We ran PBEsol on GaBP2 [R3m] (+1% biaxial strain in the (0001) plane) and found that its lowest Γ-point phonon frequency excluding acoustic modes (imaginary reported as negative) is 123.4 1/cm, its directionally averaged lattice thermal conductivity κL at 300 K is 45.58 W/(m K), its phonon thermal conductivity κph in the plane normal to c at 300 K is 46.01 W/(m K), its c-axis lattice thermal conductivity at 300 K is 44.73 W/(m K) and its mean phonon thermal conductivity κph at 300 K, excluding phonon-isotope scattering is 49.08 W/(m K).

We ran DD-r2SCANH on GeLi2PbS4 [I-42m] and found that its calculated Eg (direct) is 3.403 eV.

When Mg2TeSe [P4/nmm] (2 + 2 superlattice) is calculated with PBEsol (remark: doubtful), the total (electronic + ionic) dielectric constant is 26.8.

We ran PBEsol on Al3AsInN3 [Pm] and found that its atomic volume is 14.1 Å³/atom.

We ran MACE-MPA-0 (machine-learned potential) on orthorhombic Cd2O4Sn (+2.4% biaxial strain in the (100) plane, other dimensions held) and found that its lowest Γ-point phonon frequency excluding acoustic modes (imaginary reported as negative) is 56.47 1/cm.

We ran LDA on S4Te2Zr3 [P-3m1] (+1% biaxial strain in the (0001) plane) and found that its atomic volume is 23.7 Å³/atom.

When ZrTiCl5F [I4mm] is calculated with SevenNet-l3i5 (machine-learned potential) (remark: not the ground state), the E_f is -1.88 eV atom⁻¹.

When GeLuNO2 [Imma] is calculated with r2SCAN, the atomic volume is 10.5 Å³/atom.